Simulation summary

When the V_Ti–H complex in tetragonal TiTaN$_{2}$ (I4$_{1}$/amd) (H coordinated to 1 N, host N in off-lattice positions) is calculated with DFT-r2SCAN (remark: not checked against measurements; the real crystal is probably full of vacancies, unlike this ideal one), the binding energy of interstitial H to the vacancy (positive if they attract, without zero-point energy) is 1.07 eV and the binding energy of interstitial H to the vacancy (positive if they attract, with zero-point energy) is 1.01 eV.
When the V_W–H complex in tetragonal tungsten disilicide (I4/mmm) (H at a site neighboring 1 Si) is calculated with PBEsol on rescaled r²SCAN geometries (remark: not checked against measurements), the binding energy of interstitial H to the vacancy (positive if they attract, without zero-point energy) is 0.63 eV and the binding energy of interstitial H to the vacancy (positive if they attract, with zero-point energy from r2SCAN) is 0.66 eV.
We ran PBEsol on rescaled r²SCAN geometries on H trapped at a vacancy of Ta in Ta4N5 (I4/m) (H next to 1 N) (remark: not checked against measurements) and found that its binding energy of interstitial H to the vacancy (positive if they attract, without zero-point energy) is 1.12 eV and its binding energy of interstitial H to the vacancy (positive if they attract, with zero-point energy from r2SCAN) is 1.14 eV.
We ran PBEsol on rescaled r²SCAN geometries on the V_Co–H complex in cubic cobalt disilicide (Fm$\bar{3}$m) (H at a site neighboring 2 Si) (remark: not checked against measurements) and found that its binding energy of interstitial H to the vacancy (positive if they attract, without zero-point energy) is 0.31 eV and its binding energy of interstitial H to the vacancy (positive if they attract, with zero-point energy from r2SCAN) is 0.35 eV.
We ran RPBE on rescaled r²SCAN geometries on H trapped at a vacancy of Mo in MoSi2 (I4/mmm) (H next to 1 Si) (remark: not checked against measurements) and found that its binding energy of interstitial H to the vacancy (positive if they attract, without zero-point energy) is 0.59 eV and its binding energy of interstitial H to the vacancy (positive if they attract, with zero-point energy from r2SCAN) is 0.63 eV.